{"compound": "Ni2CuSi", "space_group": "#139", "system": "(213) facet, spin-restricted", "method": "DFT (PBEsol)", "WF [eV]": 4.78}
{"compound": "Zr2Ge", "space_group": "#140", "method": "DFT (r2SCAN)", "density [g cm⁻³]": 7.05, "energy relative to competing phases [meV atom⁻¹]": -25, "crystal binding energy relative to isolated atoms [eV atom⁻¹]": 5.89, "electronic density of states at the Fermi level N(E_F) [per eV per atom]": 0.45}
{"compound": "YCu3Al4O12", "space_group": "Im-3", "method": "DFT (r2SCAN)", "mass loss as O2 in the first decomposition step [%]": 2.8}
{"compound": "Y2MgRh2", "space_group": "P4/mbm", "method": "DFT (PBEsol)", "density [g cm⁻³]": 6.60, "energy relative to competing phases [meV atom⁻¹]": 56, "electronic density of states at the Fermi level N(E_F) [per eV per atom]": 0.58}
{"compound": "ordered Hf0.5Zr0.5O2", "space_group": "#115", "method": "hybrid DFT (HSE06)", "calculated direct band gap [eV]": 6.03, "calculated E_g (with SOC) [eV]": 5.95}
{"compound": "Ba12SrO6(O2)7", "space_group": "#139", "method": "DFT (r2SCAN)", "net spin moment [μB per atom]": 0.00}
{"compound": "HfAlSi", "space_group": "#63", "method": "DFT (r2SCAN)", "shear elastic modulus [GPa]": 78, "Young's modulus (Y) [GPa]": 193}
{"compound": "Mn3Co4Ge6", "space_group": "#35", "system": "(001) facet", "method": "RPBE", "surface energy σ [J m-2]": 1.06}
{"compound": "TiTaTe4", "space_group": "P2/m", "method": "r2SCAN+D4", "exfoliation energy per unit area [meV/Å²]": 17.9, "exfoliation energy excluding the vdW contribution [meV/Å²]": 6}
{"compound": "KCuSc2S4", "space_group": "#160", "system": "(10-17) facet", "method": "r2SCAN+rVV10", "surface energy σ [J m-2]": 0.58}
{"compound": "BaGeO3", "space_group": "Cmcm", "method": "DFT (r2SCAN)", "density [g cm⁻³]": 4.68, "energy relative to competing phases [meV atom⁻¹]": -32, "crystal binding energy relative to isolated atoms [eV atom⁻¹]": 5.39, "experiment": "BaGeO3 (hexagonal): density 4.73 g/cm³"}
{"compound": "NaSr6Nb16O32", "space_group": "#25", "method": "DFT (r2SCAN)", "volume [Å³ per atom]": 13.6}
{"compound": "Zr2Be17", "space_group": "R-3m", "method": "DFT (r2SCAN)", "ΔE_f [eV atom⁻¹]": -0.26}
{"compound": "Eu3GaO", "space_group": "#140", "method": "DFT (r2SCAN)", "shear elastic modulus [GPa]": 28, "Young's modulus (Y) [GPa]": 71}
{"compound": "BaCu2O4", "space_group": "#65", "method": "DFT (r2SCAN)", "volume [Å³ per atom]": 15.7}
{"compound": "ordered Ga0.2Al0.8As", "space_group": "#36", "method": "hybrid DFT (HSE06)", "calculated electronic band gap [eV]": 2.06}
{"compound": "La2UO6", "space_group": "#71", "method": "a search for hops corrected in HSE06 (with a learned potential, which alone relaxed some or all structures)", "remark": "here with no correction for the supercell's size", "O vacancy migration barrier for 3D diffusion (HSE06) [eV]": 1.58}
{"compound": "BePo", "space_group": "P63mc", "method": "r2SCAN+rVV10", "incompressibility [GPa]": 52}
{"compound": "ordered In0.5Ga0.5Te", "space_group": "#160", "method": "hybrid DFT (HSE06)", "calculated direct band gap [eV]": 1.07, "calculated E_g (with SOC) [eV]": 0.95}
{"compound": "Ba4AgCu3S4F4", "space_group": "P-42m", "system": "(101) surface", "method": "DFT (r2SCAN)", "surface energy σ [J m-2]": 0.53}
{"compound": "Hf4AsN4Te", "space_group": "#47", "system": "(001) facet", "method": "DFT (r2SCAN)", "WF [eV]": 6.21}
{"compound": "zinc hydroxide fluoride (Zn(OH)F)", "space_group": "#164", "system": "(0001) facet", "method": "r2SCAN+rVV10", "E_vac − E_VBM (semilocal DFT) [eV]": 8.63, "semilocal electron affinity χ = E_vac − E_C [eV]": 4.97}
{"compound": "PtMoO4", "space_group": "#15", "method": "DFT (r2SCAN)", "volume [Å³ per atom]": 16.1}
{"compound": "Ni2AlSi", "space_group": "P63/mmc", "system": "(11-20) surface, no spin", "method": "DFT (r2SCAN)", "WF [eV]": 5.02}
{"compound": "HfTi4N", "space_group": "#15", "method": "DFT (r2SCAN)", "shear elastic modulus [GPa]": 74, "Young's modulus (Y) [GPa]": 189}
{"compound": "BaMgCdTe3", "space_group": "#63", "system": "neutral vacancy on the Cd sublattice", "method": "DFT (r2SCAN)", "M_tot(with vacancy) − M_tot(pristine) [Bohr magnetons]": 0.00}
{"compound": "Nb2Pt3S8", "space_group": "Pbam", "method": "r2SCAN+rVV10", "ΔE_f [eV atom⁻¹]": -0.87}
{"compound": "La3Ni4O12", "space_group": "R-3c", "system": "(01-12) surface", "method": "DFT (r2SCAN)", "surface energy σ [J m-2]": 1.54}
{"compound": "MgNiTi4O10", "space_group": "#51", "method": "hybrid DFT (HSE06)", "volume [Å³ per atom]": 11.2}
{"compound": "NbMoO4", "space_group": "#2", "method": "DFT (r2SCAN)", "net spin moment [μB per atom]": 0.00}
{"compound": "ThHf2N2", "space_group": "#166", "method": "DFT (r2SCAN)", "ΔE_f [eV atom⁻¹]": -1.44}
{"compound": "Li2MgC3", "space_group": "#118", "method": "hybrid DFT (HSE06)", "calculated electronic band gap [eV]": 2.17}